ordered Ga0.5Al0.5Sb (Cm)
functional: GGA-PBE
d_min(Al–first shell): 2.690 Å
longest center-to-vertex distance in the Al coordination polyhedron: 2.693 Å